* SiO2(101) surface (α-cristobalite) bearing 4.9 OH/nm² as single silanols, reaction O-GaEt2* + OH → O-GaEt(OH)* + Et (ligand's substitution by a radical; following O-H* + GaEt3 → O-GaEt2* + C2H6; the grafted Ga is bonded to one O and one OH of the surface), 1.63 nm² surface cell: rev-vdW-DF2//r²SCAN+rVV10 (remark: not checked against measurements; an electron probably moves on adsorption; the surface has already gained unpaired spins) adsorption energy of the reactant before it reacts (negative values mean binding) -2.33 eV
* H2 adsorbed on Mo(321) precovered with 3.6 N(CH3)2 per nm², 1.11 nm² cell: RPBE//rev-vdW-DF2 (remark: the same calculation in rev-vdW-DF2 missed its lab check on clean surfaces; an adsorbed state may be short-lived; it may split as it lands) E_ads (negative if bound) -0.04 eV, change in adsorption energy relative to the clean surface (positive = weaker binding) 0.23 eV
* AlN (aluminum nitride), nitrogen–nitrogen defect pair (N_i–N_i), charge -1, spin 1/2, about C1 symmetry, nucleus: Al with 4 N at 1.80 to 1.86 Å, 2.58 Å from the atom with the most spin: PBEsol on HSE06 geometries aluminum-27 nuclear quadrupole coupling eQV_zz/h 5.44 MHz, atomic spin population (Voronoi partitioning) 0.015 electrons
* (CH3)2NNH2* dissociation into N(CH3)2* and NH2* on Ir(111) with 2.9 preadsorbed CH2CHCH2 per nm², surface cell area 1.03 nm²: harmonic transition-state theory on RPBE//rev-vdW-DF2 (remark: the layer rearranges into a higher form than its reference, and a lower one may exist; may be too fast, as any rise to the separated fragments isn't counted; the reactant is unbound in this method, so this means little) lg(k_fwd/s⁻¹) at 200 °C 9.1, lg(k_fwd/s⁻¹) at 300 °C 9.8, lg(k_fwd/s⁻¹) at 400 °C 10.2
* aqueous speciation reaction [ReO3(OH)(H2O)] + C2H4O2 = [ReO3(C2H4O2)(OH)] + H2O, ligand, in any protonation state: acetate: ωB97M-V/SMD//B3LYP-D4 with 12 explicit outer waters plus a DLPNO-CCSD(T) correction found without them (remark: not checked against measurements, and ωB97M-V/SMD's mean absolute error on binding constants is 2.5 log units; a species may have a lower form) log_10 K (25 °C) -2.2
* F-terminated monoclinic HfO2(001) (7.6 bridging F/nm²), Si atom (bonded to 3 H and Si; 2.7 Å above the adsorbate-free surface's top heavy atom) of intact adsorbed Si2H6, adsorbed at a surface density of 0.95 × 10¹⁴ per cm²: PBEsol ΔSCF on r²SCAN+rVV10 geometries (remark: its lab check passed, but had no case like this; one of several forms of this termination; the surface is metastable, as it has a lower form) Si 2p3/2 binding energy (referenced to the vacuum level of the adsorbate-free surface, calibrated to one measured line) 106.01 eV
* C (Fd-3m), Mg on C's site, neutral, 2 unpaired electrons: PBEsol (partly with r²SCAN force constants) + T-matrix (remark: not checked against measurements; leaves out scattering by the defect's spin or reorientation; rough, as its spin state depends on the k-points; sensitive to a small gap between the defect's levels) first (lowest) phonon-scattering resonance frequency, from phase shifts, whether sharp or broad 4.9 THz
* HCO adsorbed on F-precovered Ru(0001) with 11.8 F atoms per nm², surface cell area 1.02 nm²: rev-vdW-DF2 q_Bader(ads) -0.02 e, adsorption-induced work function shift Δφ -0.31 eV, highest unscaled harmonic adsorbate frequency ω_max 2931 cm⁻¹